Calculated properties

Crystal; Space group; Functional; Remark; Energy of mixing from BaMn2Ge2 and BaMn2Pb2 in the I4/mmm structure [meV/atom]
BaMn2PbGe (barium manganese lead germanide); Cmcm, No. 63; DFT-PBEsol; "not the ground state; doubtful: the cell and its end members may not have kept one structure"; 31.49